| crystal | symmetry | functional | calculated energy band gap [eV] |
|---|---|---|---|
| SnZrS4 | P3m1, no. 156 | GLLB-SC | 1.9 |